Computed values

Crystal; Theory; Remark; Point-defect segregation energy from bulk TaN (negative if exothermic) [eV]
diffusion of the pair of substitutional O and a vacancy on N sites along the Σ7 (21-30) twin boundary in WC-type TaN; RPBE; not checked against measurements; -3.96